DFT results

orthogersdorffite (NiAsS) | DFT-PBEsol | average DOS within approximately ±0.4 eV of the Fermi level: 0.534 states/eV per atom
Y2SiS (space group I41/amd), Cl at the S position, 6.25% Cl-doped | DFT (r2SCAN) | average DOS within approximately ±0.4 eV of the Fermi level: 0.174 states/eV per atom
Ir2CoAl3 (space group P4/mmm), neutral Co-on-Ir antisite, 24-atom cell | DFT (r2SCAN) | average DOS within approximately ±0.4 eV of the Fermi level: 0.223 states/eV per atom | near-E_F spin polarization: 36.04 % | net spin magnetic moment per cell: 1.961 μB | maximum atom-resolved spin moment: 0.750 μB
Sn6Nb6Sr (space group P6/mmm), neutral vacant Nb site, 26 atoms/cell | DFT (LDA) | average DOS within approximately ±0.4 eV of the Fermi level: 0.726 states/eV per atom
Al4Ag3MgCa2 (space group C222) | DFT (r2SCAN) | average DOS within approximately ±0.4 eV of the Fermi level: 0.485 states/eV per atom
Bi2GaY6 (space group P31m), Lu at the Y position (11-fold site), 1/18 substitution | hybrid DFT (HSE06) | average DOS within approximately ±0.4 eV of the Fermi level: 0.987 states/eV per atom
Zn2Ag2Ca3P4 (space group P-3m1) | DFT (r2SCAN) | average DOS within approximately ±0.4 eV of the Fermi level: 0.073 states/eV per atom
Pt5Pd3 (space group R-3m), neutral Pt vacancy (site 1 of 3), 32-atom cell | DFT-PBEsol | average DOS within approximately ±0.4 eV of the Fermi level: 1.581 states/eV per atom
Pt2Ni3Rh3Ag (space group Cm) | MS-B86bl | average DOS within approximately ±0.4 eV of the Fermi level: 1.253 states/eV per atom | near-E_F spin polarization: -18.47 % | maximum atom-resolved spin moment: 0.895 μB
MnScGe (space group I4/mmm), Y at the Sc position, 1/10 substitution | DFT (r2SCAN) | average DOS within approximately ±0.4 eV of the Fermi level: 0.728 states/eV per atom | near-E_F spin polarization: -24.50 % | net spin magnetic moment per cell: 40.57 μB | maximum atom-resolved spin moment: 3.964 μB
Ni7Ti5 (space group P-3m1), Al at the Ni position (12-fold site), 1/21 substitution | DFT (r2SCAN) | average DOS within approximately ±0.4 eV of the Fermi level: 1.132 states/eV per atom
SnIn2Ba5 (space group Fmmm), neutral Sn-on-In antisite (site 1 of 2), 32 atoms/cell | DFT-PBEsol | average DOS within approximately ±0.4 eV of the Fermi level: 1.018 states/eV per atom
Ga2TaTi3N2 (space group P3m1), W at the Ti position (site 2 of 3), 1/12 substitution | DFT-PBEsol | average DOS within approximately ±0.4 eV of the Fermi level: 0.449 states/eV per atom
Ti5ZrBSb2 (space group Amm2) | DFT (r2SCAN) | average DOS within approximately ±0.4 eV of the Fermi level: 0.539 states/eV per atom | mixing enthalpy with respect to P-62m Ti6BSb2 and P-62m Zr6BSb2: -10.16 meV/atom
PdSrGe3 (space group I4mm), Au at the Pd position, 1/5 substitution | r2SCAN+SOC | average DOS within approximately ±0.4 eV of the Fermi level: 0.307 states/eV per atom
rock-salt InAs, Pt at the In position, 1/16 substitution | hybrid DFT (HSE06) | average DOS within approximately ±0.4 eV of the Fermi level: 0.424 states/eV per atom
Ni3Ga7 (space group Im-3m), Fe substituting for Ni, 1 in 12 | DFT (r2SCAN) | average DOS within approximately ±0.4 eV of the Fermi level: 0.332 states/eV per atom
Ti3In (space group Fm-3m), neutral Ti vacancy (next to 8 Ti), 32-atom cell | BEEF-vdW | average DOS within approximately ±0.4 eV of the Fermi level: 1.337 states/eV per atom | near-E_F spin polarization: -12.95 % | net spin magnetic moment per cell: 12.19 μB | maximum atom-resolved spin moment: 1.202 μB
AlCuNiCo (space group F-43m), Ge at the Al position, 1/8 substitution | DFT (r2SCAN) | average DOS within approximately ±0.4 eV of the Fermi level: 0.741 states/eV per atom
CuO (space group P42/mmc), Sb at the Cu position, 1/16 substitution | DFT (r2SCAN) (remark: doubtful: the cells may be in different spin or electronic states, so their differences needn't come from the stated change) | average DOS within approximately ±0.4 eV of the Fermi level: 0.587 states/eV per atom
tetragonal CuSrO2, Au at the Cu position, 1/8 substitution | mBEEF | average DOS within approximately ±0.4 eV of the Fermi level: 0.170 states/eV per atom
Mn2Ge (space group P63/mmc) | hybrid DFT (HSE06) | average DOS within approximately ±0.4 eV of the Fermi level: 0.562 states/eV per atom | near-E_F spin polarization: -50.72 % | maximum atom-resolved spin moment: 4.252 μB
Pt9NbZr2 (space group P4/mmm), Fe at the Pt position (site 2 of 4), 1/18 substitution | optPBE-vdW (remark: doubtful: the average over energy may be far from the value at the Fermi level itself, and can even change the other way) | average DOS within approximately ±0.4 eV of the Fermi level: 0.473 states/eV per atom
Al6Ni3Co2Rh (space group Amm2), Pd at the Co position (site 2 of 2), 1/4 substitution | r2SCAN+rVV10 | average DOS within approximately ±0.4 eV of the Fermi level: 0.378 states/eV per atom | near-E_F spin polarization: 0.69 % | maximum atom-resolved spin moment: 1.110 μB
TiSnNbS6 (space group Cm), Bi substituting for Sn, 16.7% Bi | vdW-DF-cx | average DOS within approximately ±0.4 eV of the Fermi level: 0.326 states/eV per atom
Al2RhRu2Ta (space group P4mm) | r2SCAN+SOC | average DOS within approximately ±0.4 eV of the Fermi level: 0.535 states/eV per atom
Ga2NAs (space group Pm) | DFT-PBEsol | average DOS within approximately ±0.4 eV of the Fermi level: 0.109 states/eV per atom
In3CuNi (space group P3m1), neutral vacant In site (next to 3 Cu, 6 In and 2 Ni), 30 atoms/cell | DFT-PBEsol (remark: doubtful) | average DOS within approximately ±0.4 eV of the Fermi level: 0.312 states/eV per atom
Nb2Ti2CN3 (space group P4mm), neutral C-on-N antisite (site 3 of 3), 32 atoms/cell | DFT-PBEsol | average DOS within approximately ±0.4 eV of the Fermi level: 0.411 states/eV per atom
In2ZnPdPt2Hf3 (space group Cm), neutral Pd-on-Hf antisite (6-fold site), 27 atoms/cell | HISS (remark: doubtful: a label or description may not fit the structure that was computed) | average DOS within approximately ±0.4 eV of the Fermi level: 0.373 states/eV per atom
SnGa3La4 (space group Pmm2) | hybrid DFT (HSE06) | average DOS within approximately ±0.4 eV of the Fermi level: 0.706 states/eV per atom
Al4Ni2Mn (space group R-3m), neutral vacant Ni site, 28 atoms/cell | HISS | average DOS within approximately ±0.4 eV of the Fermi level: 0.226 states/eV per atom | near-E_F spin polarization: 18.82 % | net spin magnetic moment per cell: 15.12 μB | maximum atom-resolved spin moment: 4.021 μB